DFT results

Rb2CuFe(CN)6 (I4/mmm) by HSE06 -> ε_inf 2.77, refractive index (RI) 1.66, n_max − n_min 0.049, sub-gap reflectivity R 0.062, α_e 24.2 Å³ per formula unit